Calculated properties

According to DFT (r2SCAN), the (100) face of CuMg6ZnO8 (P4/mmm) (CuMg2ZnO4 termination above Mg4O4) has a workfunction of 4.0 eV. According to DFT (r2SCAN), the (101) face of UAsP (P4/nmm) (P termination above As) has a workfunction of 4.9 eV. According to DFT (r2SCAN), the (101) face of DyCr2Si2 (I4/mmm) (Cr termination above Si) has a workfunction of 4.1 eV. At the DFT (r2SCAN) level, the (001) face of Cr5S8 (C2/m) (2 S termination above 2 Cr) shows a workfunction of 6.0 eV. According to DFT (r2SCAN), the (001) face of Sr2Au4GaSi3 (P-4m2) (Au termination above GaSi) has a workfunction of 4.7 eV. According to DFT (r2SCAN), the (001) face of Zr3ZnIn2 (P4/mmm) (In termination above Zr and In) has a workfunction of 4.1 eV. According to DFT (r2SCAN), the (10-11) face of Zr5Ge3 (P63/mcm) (2 Zr termination above Ge) has a workfunction of 3.3 eV. At the r2SCAN+rVV10 level, the (100) face of Ba3BiO (Pm-3m) (Ba2O termination above BaBi) shows a workfunction of 2.8 eV. According to DFT (r2SCAN), the (011) face of CrFeCoGe (Imm2) (half a layer of Fe termination above Cr) has a workfunction of 4.3 eV. According to DFT (r2SCAN), the (100) face of Dy2MgGe2 (P4/mbm) (Ge termination above Dy) has a workfunction of 3.9 eV. According to r2SCAN+rVV10, the (11-20) face of SnBi3 (R-3m) (2 Bi termination above SnBi) has a workfunction of 4.2 eV. According to DFT (r2SCAN), the (100) face of Ca2NiRhSn4 (Amm2) (half a layer of Sn termination above CaNi) has a workfunction of 3.8 eV. According to DFT (r2SCAN), the (001) surface of EuSi6 (Cmcm) (ending in Eu over Si) has a workfunction of 2.2 eV. According to DFT (r2SCAN), the (110) face of WBe22 (Fd-3m) (5 Be termination above WBe6) has a workfunction of 4.5 eV. At the DFT (r2SCAN) level, the (100) face of ZrVP (Pnma) (Zr termination above V) shows a workfunction of 3.2 eV. At the DFT (r2SCAN) level, the (101) surface of D023 TiAl3 (I4/mmm) (ending in Al over Al and Ti) shows a workfunction of 4.2 eV.